DFT results

Calculations on copper trifluoride (CuF$_3$) (Im$\bar{3}$, #204) with r2SCAN meta-GGA yield a mass-specific isochoric heat capacity at 298 K of 0.677 J/(g K).
With r2SCAN+U, we obtain for Mg$_{14}$NiVO$_{16}$ (P4/mmm, #123) a mass-specific isochoric heat capacity at 298 K of 0.838 J/(g K).
Calculations on Sr$_2$Sn$_3$O$_8$ (P6$_3$mc, #186) with r2SCAN meta-GGA yield a mass-specific isochoric heat capacity at 298 K of 0.388 J/(g K).
With r2SCAN meta-GGA, we obtain for EuAl3(BO3)4 (C2) a mass-specific isochoric heat capacity at 298 K of 0.626 J/(g K).
Calculations on Cs$_3$MnF$_7$ (P4/mbm, #127) with r2SCAN+U yield a mass-specific isochoric heat capacity at 298 K of 0.407 J/(g K).
Calculations on Y$_2$As$_4$O$_9$ (P$\bar{1}$, #2) with r2SCAN meta-GGA yield a mass-specific isochoric heat capacity at 298 K of 0.466 J/(g K).
Calculations on magnesium hexafluoroarsenate (Mg(AsF$_6$)$_2$) (P$\bar{1}$, #2) with r2SCAN+rVV10 yield a mass-specific isochoric heat capacity at 298 K of 0.707 J/(g K).
Calculations on Cu$_2$HgSiSeS$_3$ (Cm, #8) with r2SCAN meta-GGA yield a mass-specific isochoric heat capacity at 298 K of 0.339 J/(g K).
With r2SCAN+rVV10, we obtain for Pb$_2$CdO$_2$Br$_2$ (C2/m, #12) a mass-specific isochoric heat capacity at 298 K of 0.224 J/(g K).
Calculations on quadruple perovskite ErCu3Fe4O12 with r2SCAN+U yield a mass-specific isochoric heat capacity at 298 K of 0.491 J/(g K).
Calculations on SrMnPF (P4/nmm) with r2SCAN meta-GGA yield a mass-specific isochoric heat capacity at 298 K of 0.473 J/(g K).
Calculations on PdAuF$_6$ (P2$_1$/c, #14) with r2SCAN+rVV10 yield a mass-specific isochoric heat capacity at 298 K of 0.399 J/(g K).
With r2SCAN meta-GGA, we obtain for InAl$_2$N$_3$ (Cc, #9) a mass-specific isochoric heat capacity at 298 K of 0.469 J/(g K).
With r2SCAN+rVV10, we obtain for Sr$_4$As$_2$O (I4/mmm, #139) a mass-specific isochoric heat capacity at 298 K of 0.320 J/(g K).
With r2SCAN meta-GGA, we obtain for Nb$_3$O$_7$F (Cm, #8) a mass-specific isochoric heat capacity at 298 K of 0.501 J/(g K).
With r2SCAN+U, we obtain for CrIrF$_6$ (R$\bar{3}$, #148) a mass-specific isochoric heat capacity at 298 K of 0.442 J/(g K).
Calculations on olivine-type Mg$_2$SiS$_4$ (Pnma, #62) with r2SCAN meta-GGA yield a mass-specific isochoric heat capacity at 298 K of 0.730 J/(g K).
With r2SCAN meta-GGA, we obtain for RhAsSe (P2$_1$3, #198) a mass-specific isochoric heat capacity at 298 K of 0.268 J/(g K).
Calculations on Ba2AgAlS4 (P21/c) with r2SCAN+rVV10 yield a mass-specific isochoric heat capacity at 298 K of 0.341 J/(g K).
With r2SCAN+U, we obtain for CrVO$_3$ (R$\bar{3}$, #148) a mass-specific isochoric heat capacity at 298 K of 0.599 J/(g K).
With r2SCAN meta-GGA, we obtain for Ba$_5$Re$_3$O$_{15}$Cl (P6$_3$cm, #185) a mass-specific isochoric heat capacity at 298 K of 0.309 J/(g K).
With r2SCAN meta-GGA, we obtain for Mn$_2$SnS$_4$ (Cmmm, #65) a mass-specific isochoric heat capacity at 298 K of 0.452 J/(g K).
With r2SCAN meta-GGA, we obtain for tetrasodium silicate (Na$_4$SiO$_4$) (P$\bar{1}$, #2) a mass-specific isochoric heat capacity at 298 K of 0.942 J/(g K).
With r2SCAN+rVV10, we obtain for yttrium tribromide (YBr$_3$) (R$\bar{3}$, #148) a mass-specific isochoric heat capacity at 298 K of 0.294 J/(g K).